First-principles data

Calculations on MoW2TaSe8 (P3m1, No. 156) with r²SCAN (remark: doubtful: it includes the strain energy of another functional's geometry) yield a ΔEf of -0.71 eV/atom.
Calculations on Cd4S2SeTe (P3m1, No. 156) with PBE (remark: doubtful: it includes the strain energy of another functional's geometry) yield a ΔEf of -0.54 eV/atom.
With r2SCAN+D3(BJ)-ATM+SOC, we obtain for In4Te2SeS (P3m1) a ΔEf of -0.54 eV/atom.
Calculations on Au2In (I4/mmm) with MACE-MPA-0 (machine-learned potential) yield a ΔEf of -0.16 eV/atom.
Calculations on germanium carbide (P6_3/mmc, No. 194) (NiAs-type starting geometry) with rev-vdW-DF2 yield a ΔEf of 1.32 eV/atom.
Calculations on ZrHf3O8 (P-1, No. 2) with PW91 (remark: doubtful: it includes the strain energy of another functional's geometry) yield a ΔEf of -3.59 eV/atom.
With MACE-MPA-0 (machine-learned potential), we obtain for Co6NiMn (P4/mmm, No. 123) a ΔEf of 0.03 eV/atom.
With PET-MAD-S 1.6 (machine-learned potential), we obtain for Sn2Zn3Pt3 (Pmm2, No. 25) a ΔEf of -0.30 eV/atom.
With revPBE, we obtain for In5PAs3Sb (Cm, No. 8) (remark: doubtful: it includes the strain energy of another functional's geometry) a ΔEf of -0.22 eV/atom.
With PBE+D3, we obtain for AlInSe3 (R32, No. 155) a ΔEf of -0.65 eV/atom.
Calculations on TiSnS3Se (P3m1) with PBE+D3(BJ) yield a ΔEf of -0.89 eV/atom.
With PBEsol, we obtain for K4AsF (R-3m, No. 166) a ΔEf of -0.97 eV/atom.
With PBE, we obtain for Sc2InAlN4 (P2/m) (remark: doubtful: it includes the strain energy of another functional's geometry) a ΔEf of -1.06 eV/atom.
Calculations on BiSeCl (Pnma) with revPBE (remark: doubtful: it includes the strain energy of another functional's geometry) yield a ΔEf of -0.57 eV/atom.
Calculations on MoReO6 (P4/mmm, No. 123) with LDA yield a ΔEf of -2.18 eV/atom.
Calculations on W4Se5Te3 (P3m1, No. 156) with LDA (remark: doubtful: it includes the strain energy of another functional's geometry) yield a ΔEf of -0.36 eV/atom.
With PET-OMat-S (machine-learned potential), we obtain for Pd2IrCo2Si5 (P4mm, No. 99) a ΔEf of -0.30 eV/atom.
With LAK, we obtain for Nb4TiZrSi12 (P2, No. 3) (remark: doubtful: it includes the strain energy of another functional's geometry) a ΔEf of -0.44 eV/atom.
Calculations on Ni3Fe5 (Cmmm, No. 65) with SevenNet-l3i5 (machine-learned potential) yield a ΔEf of -0.04 eV/atom.
With MACE-MPA-0 (machine-learned potential), we obtain for AlInS3 (R32, No. 155) a ΔEf of -0.73 eV/atom.
Calculations on cubic dicalcium germanide with r²SCAN yield a ΔEf of -0.71 eV/atom.
With PBEsol, we obtain for Pt3Ta3Ge2Si (P-6, No. 174) a ΔEf of -0.53 eV/atom.
With PBE+D3(BJ), we obtain for B3P2Sb (Imm2) a ΔEf of -0.13 eV/atom.
Calculations on Mo3WSe8 (Pm, No. 6) with r2SCAN+D3(BJ) yield a ΔEf of -0.61 eV/atom.